Computed values

[DD-RSH-CAM] alpha-PbO2-type germanium(IV) oxide: computed band gap = 5.56 eV [lab value: GeO2 (rutile, P42/mnm): band gap = 4.68 eV]
[HISS+SOC] Mo3Rh [P63/mmc]: computed band gap = 0.00 eV
[LDA] 4H-zinc monosulfide: computed band gap = 2.20 eV [lab value: band gap = 3.85 eV (4H)]
[HSEsol] LaLuAg2Cu2Zn6 [Imm2], (010) plane strained biaxially by -1.6%: computed band gap = 0.00 eV
[HSE12s] LuIr [P63/mmc], ε_[0001] = +2.4%, uniaxial: computed band gap = 0.00 eV
[HSE06] BaIn5 [P6/mmm]: computed band gap = 0.00 eV
[HISS] ZrPb2S5Se [P3m1]: computed band gap = 0.74 eV
[rSCAN] Li3SeH [Pm-3m]: computed band gap = 4.11 eV
[HISS] Ga3Al2N4Sb [Cm]: computed band gap = 0.00 eV
[PBEsol] cadmoselite (cadmium(II) selenide): computed band gap = 0.54 eV [lab value: band gap = 1.74 eV (α, 298 K)]
[sX-LDA] Sc2Si4O11 [P-1]: computed band gap = 5.78 eV
[PBEsol] GaAlN2 [R3m], ε_[11-20] = -1%, uniaxial: computed band gap = 2.65 eV
[HSE06] Ca2LaAl9 [R-3m]: computed band gap = 0.00 eV
[LDA] La2SeF2Cl2 [R-3m], ε_[1-100] = -2.4%, uniaxial: computed band gap = 2.38 eV
[LDA] Mo3Au2 [I4/mmm]: computed band gap = 0.00 eV
[HSE06+D3(BJ)] dehydroxylated pyrophyllite (Al2Si4O11) [P-1], +1.5% uniaxial strain along [010]: computed band gap = 6.16 eV
[r²SCAN+D3(BJ)] Al2NP [P3m1], (0001) plane strained biaxially by -1% (remark: doubtful: the gap is so narrow that the bands may be crossed or inverted): computed band gap = 0.13 eV
[HSE06] MgZnSeS [P1]: computed band gap = 2.90 eV
[SG4] Sr3Ca3GeO8 [C2/m], -1.5% biaxial strain in the (001) plane: computed band gap = 2.01 eV
[HSE06] Ag2InAlS2Se2 [C2]: computed band gap = 1.95 eV
[PBEsol] BeZn5SSe5 [Pm], P = 1.5 GPa: computed band gap = 1.65 eV
[LDA] Mg2Pb2SSe3 [P3m1]: computed band gap = 0.93 eV
[HSE06] NaGaSnO4 [I-4], with the lattice vectors of NaGaGeO4: computed band gap = 4.14 eV
[DD-RSH-CAM] BeZn3Se3Te [P3m1]: computed band gap = 2.17 eV